First-principles data

We ran DFT-r2SCAN on Ba2CaPt3O6 in Fmmm, no. 69 and found that its ρ_calc is 8.58 g/cm3, its energy relative to the most stable decomposition products is 32 meV/atom and its cohesive energy of the solid is 5.18 eV/atom. We ran DFT-r2SCAN on Zr4PS5 in F222, no. 22 and found that its ρ_calc is 4.44 g/cm3, its energy relative to the most stable decomposition products is 53 meV/atom, its cohesive energy of the solid is 5.82 eV/atom and its N(E_F) is 0.48 per eV per atom.